1. Pb3Zn2SeSTe3 (Cm): DFT (r2SCAN) electron effective mass 0.24 m_e
2. Pd7 V1 (I4/mmm), +1% uniaxial deformation along [110]: DFT (r2SCAN) mean transverse normal strain -0.321 %
3. Ba4 N2 S2 Sr1 (C2/m): hybrid DFT (HSE06) volume per atom 29.0 A^3/atom
4. Cu2 Mg3 Sr6 Zn1 (Cmmm): PET-MAD-S 1.6 (machine-learned potential) heat of formation -0.02 eV per atom
5. Co1 Ru1 Si3 V1 (R3m): SevenNet-0 (machine-learned potential) compression modulus 184 GPa
6. Pt1 Zn1 (P4/nmm): DFT (r2SCAN) theoretical energy band gap 0.00 eV
7. Cu3 Rh2 (I4/mmm), at 16 GPa: PET-OMat-S (machine-learned potential) (remark: without LO-TO splitting) highest-frequency Γ mode without LO–TO splitting 289 cm-1
8. Nb1 Ta1 Ti1 (P3m1): DFT (PBEsol) heat of formation 0.02 eV per atom
9. Ga1 In1 Te3 (Cmc2$_1$): r2SCAN+D3(BJ) (remark: without LO-TO splitting) highest-frequency Γ mode without LO–TO splitting 231 cm-1
10. Cs1 F7 Lu1 Y1 (Amm2), constrained to the CsLuScF$_7$ lattice: hybrid DFT (HSE06) theoretical smallest direct gap 8.991 eV
11. Al1 Cu6 Zr1 (P4/mmm): DFT (r2SCAN) (remark: doubtful: two programs disagree under PBEsol) lattice parameter along the a axis 3.994 Å, lattice parameter c 6.699 Å
12. K4Cu4SeS3 (Imm2), -2.4% biaxial strain in the (010) plane: PET-OMAD-S+D3(BJ) (machine-learned potential) (remark: without LO-TO splitting) highest-frequency Γ mode without LO–TO splitting 387 cm-1
13. Co2 Cu1 Nb3 (P$\bar{3}$m1): PBEsol+DMFT theoretical energy band gap 0.00 eV
14. Ag1 As1 Mg1 O4 (Cmcm): RPA@r2SCAN heat of formation -1.73 eV per atom
15. Mg1 O1 (P4$_2$/mnm), -1% uniaxial deformation along [110]: rigid-ion Morse (force field) strain energy 0.314 meV/atom, longitudinal stress in uniaxial tension (+) or compression (−) -0.783 GPa
16. Bi1 Cs1 S2 (R3m): DFT (PBEsol) min. optical phonon freq. at Γ (imag. as negative) 44.05 cm-1, ε$_∞$ (isotropic average) 7.913, κ$_l$,avg (300 K) 1.646 W/m·K, lattice thermal conductivity perpendicular to the c axis at 300 K 1.855 W/m·K, c-axis component of the lattice thermal conductivity tensor at 300 K 1.229 W/m·K, directionally averaged lattice thermal conductivity at 300 K without isotope scattering 1.647 W/m·K